DFT results

bare Cu(100) following chlorine adsorption, 15.8 × 10¹⁴ cm⁻² Cl added, reaction HCl(g) → Cl(surface) + 1/2 H2(g), 1.01 nm² surface cell / r2SCAN+rVV10 (remark: this method missed its lab check; a rebuilt layer, which a real surface needn't reach) / mean reaction energy (from zero up to this coverage): -0.69 eV
Al₂O₃ (amorphous, initially bare) after HF adsorption to a surface coverage of 2.7 per square nanometer, reaction HF(g) → HF(surface, split or whole), 1.11 nm² surface cell / RPBE//r2SCAN+rVV10 (remark: not checked against measurements; a rebuilt layer, which a real surface needn't reach; one patch of a glass that a learned potential made) / mean reaction energy (from zero up to this coverage): -1.85 eV / mean reaction energy (from 0.9 per nm² up to this coverage): -1.62 eV
Cl adsorbed on clean NiAl(110), coverage 4.3 nm⁻², reaction HCl(g) → Cl(surface) + 1/2 H2(g), 0.92 nm² surface cell / rev-vdW-DF2//r2SCAN+rVV10 (remark: r2SCAN+rVV10 missed its lab check) / mean reaction energy (from zero up to this coverage): -1.06 eV
bare Al(111) following fluorine adsorption, 4.8 × 10¹⁴ cm⁻² F added, reaction F(g) → F(surface), 0.83 nm² surface cell / r2SCAN+rVV10 (remark: this method missed its lab check; a rebuilt layer, which a real surface needn't reach) / mean reaction energy (from zero up to this coverage): -5.40 eV
Si(100)-p(2×2) + 5.1 HF/nm², adsorbed on the bare buckled-dimer surface, reaction HF(g) → HF(surface, split or whole), 1.18 nm² surface cell / rev-vdW-DF2//r2SCAN+rVV10 (remark: r2SCAN+rVV10 missed its lab check on metals; a rebuilt layer, which a real surface needn't reach) / mean reaction energy (from zero up to this coverage): -2.43 eV / mean reaction energy (from 3.4 per nm² up to this coverage): -1.56 eV
F adsorbed on clean TiN(100), coverage 11.2 nm⁻², reaction 1/2 F2(g) → F(surface), 0.71 nm² surface cell / r2SCAN+rVV10 (remark: not checked against measurements; the slab may be too thin) / mean reaction energy (from zero up to this coverage): -4.32 eV / mean reaction energy (from 8.4 per nm² up to this coverage): -4.10 eV
β-Si3N4(0001) with 6.0 OH and 6.0 NH per nm², after replacing 0.7 OH per nm² by Cl, reaction OH(surface) + HCl(g) → Cl(surface) + H2O(g), 1.50 nm² cell / rev-vdW-DF2//r2SCAN+rVV10 (remark: not checked against measurements; the starting surface has a lower form) / mean reaction energy (from zero up to this coverage): 0.29 eV
bare Mo(100) following fluorine adsorption, 15.2 × 10¹⁴ cm⁻² F added, reaction 1/2 F2(g) → F(surface), 0.79 nm² surface cell / r2SCAN+rVV10 (remark: this method missed its lab check; r2SCAN+rVV10's magnetism here may be an artefact) / mean reaction energy (from zero up to this coverage): -4.24 eV / mean reaction energy (from 10.1 per nm² up to this coverage): -3.63 eV
rearranged form of fluorinated monoclinic HfO2(-111), with F, after replacing 0.8 O per nm² by 2 F each, reaction O(surface) + F2(g) → 2 F(surface) + 1/2 O2(g), 1.31 nm² cell / HSE06//r2SCAN+rVV10 (remark: not checked against measurements; a rebuilt layer, which a real surface needn't reach) / mean reaction energy (from zero up to this coverage): -4.39 eV
previously adsorbate-free (10-10) face of GaN loaded with 3.0 HF per square nanometer, reaction HF(g) → HF(surface, split or whole), 0.99 nm² surface cell / r2SCAN+rVV10 (remark: not checked against measurements) / mean reaction energy (from zero up to this coverage): -2.90 eV / mean reaction energy (from 2.0 per nm² up to this coverage): -2.63 eV
initially clean m-ZrO₂(-111) after O → 2 F exchange at 0.8 O sites per nm², reaction O(surface) + F2(g) → 2 F(surface) + 1/2 O2(g), 1.33 nm² surface cell / rev-vdW-DF2//r2SCAN+rVV10 (remark: not checked against measurements) / mean reaction energy (from zero up to this coverage): -5.36 eV
initially bare bixbyite In2O3(111), after replacing 10.1 O per nm² by S, reaction O(surface) + H2S(g) → S(surface) + H2O(g), 1.78 nm² surface cell / RPA@PBEsol//r2SCAN+rVV10 (remark: not checked against measurements; a rebuilt layer, which a real surface needn't reach) / mean reaction energy (from zero up to this coverage): -0.59 eV
Cl adsorbed on clean GaAs(110), coverage 17.7 nm⁻², reaction 1/2 Cl2(g) → Cl(surface), 1.35 nm² surface cell / HSE06//r2SCAN+rVV10 (remark: r2SCAN+rVV10 missed its lab check on metals; a rebuilt layer, which a real surface needn't reach) / mean reaction energy (from zero up to this coverage): -1.27 eV / mean reaction energy (from 13.3 per nm² up to this coverage): -0.95 eV
initially bare Ni(111), after adsorbing 28.9 H per nm², reaction H(g) → H(surface), 0.62 nm² cell / rev-vdW-DF2//r2SCAN+rVV10 (remark: r2SCAN+rVV10 missed its lab check; its electronic state is in doubt) / mean reaction energy (from zero up to this coverage): -2.74 eV
hydroxylated rutile SnO2(110), with 4.7 terminal OH and 4.7 bridging OH per nm², after replacing 7.0 OH per nm² by Cl, reaction OH(surface) + HCl(g) → Cl(surface) + H2O(g), 1.29 nm² surface cell / HSE06//r2SCAN+rVV10 (remark: not checked against measurements; sensitive to the slab's thickness) / mean reaction energy (from zero up to this coverage): -0.11 eV / mean reaction energy (from 4.7 per nm² up to this coverage): 0.24 eV
Si₀.₅Ge₀.₅(100)-(2×1) precovered with 1 ML H (one per dimer atom), after adsorptive uptake of 13.1 O/nm², reaction O(g) → O(surface), 1.23 nm² surface cell / HSE06//r2SCAN+rVV10 (remark: r2SCAN+rVV10 missed its lab check on metals; a rebuilt layer, which a real surface needn't reach; one random arrangement of the alloy) / mean reaction energy (from zero up to this coverage): -6.41 eV